DFT results

crystal  symmetry  system  functional  result
Ta2Mo5  R-3m  +2% biaxial strain in the (10-10) plane, other dimensions held  r2SCAN  density of states within about 0.2 eV of the Fermi level 0.442 states/eV per atom; energy relative to the unstrained cell 21.53 meV/atom; mean in-plane stress, positive in tension 10.47 GPa
ZrNbGa4  P6/mmm  -  r2SCAN-L  density of states within about 0.2 eV of the Fermi level 0.930 states/eV per atom
orthorhombic YCo  Cmcm  uniaxial ε_[100] = -3%, ε⊥ = 0  r2SCAN  density of states within about 0.2 eV of the Fermi level 0.876 states/eV per atom; mean Fermi velocity 1.857 10⁵ m/s; energy relative to the unstrained cell 6.208 meV/atom; uniaxial stress, positive in tension -3.352 GPa
cubic SrVO3  Pm-3m  +4.5% shear strain between [110] and [001]  revTPSS  density of states within about 0.2 eV of the Fermi level 0.332 states/eV per atom
orthorhombic YGe3  Cmcm  at 8 GPa  r2SCAN  density of states within about 0.2 eV of the Fermi level 0.268 states/eV per atom
trigonal La2Au6Al  P-3m1  +1.6% [0001] uniaxial strain  OFR2  density of states within about 0.2 eV of the Fermi level 0.445 states/eV per atom
cubic USi3  Pm-3m  under biaxial strain of +1.5% in the (001) plane  OFR2  density of states within about 0.2 eV of the Fermi level 0.763 states/eV per atom; mean Fermi velocity 4.169 10⁵ m/s; energy relative to the unstrained cell 5.584 meV/atom; mean in-plane stress, positive in tension 3.841 GPa
tetragonal Lu4ZrAg5  P4/mmm  shear strain of +5.4% between the [001] and [110] directions  HSE06  density of states within about 0.2 eV of the Fermi level 0.609 states/eV per atom; energy relative to the unstrained cell 8.711 meV/atom; shear stress 2.280 GPa
orthorhombic Fe2Ni  Immm  -  AM05  density of states within about 0.2 eV of the Fermi level 0.830 states/eV per atom; mean Fermi velocity 3.082 10⁵ m/s; spin polarisation near the Fermi level -54.39 %; largest spin moment on one atom 2.518 μB
monoclinic Co2NiAg  P21/m  -  BEEF-vdW  density of states within about 0.2 eV of the Fermi level 1.052 states/eV per atom; spin polarisation near the Fermi level -71.34 %; largest spin moment on one atom 1.706 μB
YSc2Pd3  P4/mmm  -  LAK  density of states within about 0.2 eV of the Fermi level 0.594 states/eV per atom
cubic Ti6IrCu  Pm-3  -  PBEsol  density of states within about 0.2 eV of the Fermi level 1.354 states/eV per atom
PdAuSb2  P-3m1  -  r2SCAN  density of states within about 0.2 eV of the Fermi level 0.394 states/eV per atom; mean Fermi velocity 7.973 10⁵ m/s
La6Al2O  Fm-3m  -  PBEsol  density of states within about 0.2 eV of the Fermi level 1.014 states/eV per atom
cubic TiCo5  F-43m  under biaxial strain of +0.75% in the (001) plane  PBEsol  density of states within about 0.2 eV of the Fermi level 1.251 states/eV per atom; spin polarisation near the Fermi level -67.01 %; largest spin moment on one atom 1.662 μB; magnetocrystalline anisotropy (positive for an easy axis) -0.015 meV/atom; magnetocrystalline anisotropy per volume (positive for an easy axis) -0.217 MJ/m³; orbital moment of the most magnetic element 0.065 μB
BaMgNi5P2  P4/mmm  +1% uniaxial strain along [110]  PBEsol  density of states within about 0.2 eV of the Fermi level 0.652 states/eV per atom; energy relative to the unstrained cell 0.037 meV/atom; uniaxial stress, positive in tension 0.186 GPa